| crystal | space group | theory | remark | result |
|---|---|---|---|---|
| Ge1 La6 S3 Sb2 | C2/m, #12 | r²SCAN+rVV10 | - | mean Bader charge on lanthanum atoms 1.60 e; mean Bader charge on germanium atoms -1.87 e; mean Bader charge on antimony atoms -1.63 e; mean Bader charge on sulfur atoms -1.48 e |
| RhNbO4 | Cmmm | DFT (r2SCAN) | - | Nb–O nearest-neighbor distance 1.97 angstrom; Rh–O nearest-neighbor distance 2.02 angstrom |
| Ca5GaAl4Si5 | P-6m2 | DFT (r2SCAN) | - | electron occupation of the 3p subshell per silicon atom 3.5; barycentre of the filled part of the Si 3p band referenced to the Fermi energy -3.18 eV |
| Br6 Ca1 Rb1 Tl1 | P-31c, #163 | r²SCAN+rVV10 shifted to the HSE06 gap | - | long-wavelength limit of the optical refractive index n∞ 1.86; ε_inf 3.46; real part of the complex refractive index at 589 nm 1.96; birefringence in the long-wavelength limit 0.024; Δn at 589 nm 0.041; Abbe number Vd 8.6 |
| Ag4 Mg3 Sc1 | P4/mmm, #123 | DFT (r2SCAN) | - | worst-axis ρ0λ 11.9 ×10⁻¹⁶ Ω m² |
| Ba3 C3 N3 Ni1 | P63/m, #176 | DFT (r2SCAN) | - | number of interstitial electrons per formula unit 0.09 |
| Br3 Ni1 Tl1 | Pnma, #62 | r²SCAN+U+rVV10 | - | atomic volume 26.4 Å³/atom |
| La3In5S12 | Ia-3d | r²SCAN+SOC | - | energy separation of the spin-split valence bands 0.00 meV; valence-band spin-splitting constant 0.00 eV Å; spin-orbit-induced spin splitting in the conduction band 0.00 meV; conduction-band spin-splitting coefficient α 0.00 eV Å |
| C1 S1 Te2 Y4 | P2/m, #10 | hybrid DFT (HSE06) | - | calculated band gap 0.00 eV |
| HgSO4·3H2O | Cc, #9 | r²SCAN+rVV10 | - | hull distance 5 meV atom⁻¹; E_coh 3.63 eV per atom; calculated density 3.95 g/cm^3; energy of formation including the spin-orbit interaction -1.111 eV per atom |
| F5 Ir1 Na1 | C2/c, #15 | DFT (r2SCAN) | Some of its fitted couplings may be false, so none of these values can be relied on | Weiss temperature θW -3.7 K |
| Ni12 Sb1 Ti3 | P4/mmm, #123 | DFT (r2SCAN) | - | volume-normalized absorption cross section of a small nanosphere in water (400–700 nm) 9.1 μm²/μm³; volume-normalized absorption cross section of a small nanosphere in water (700–1350 nm) 2.3 μm²/μm³ |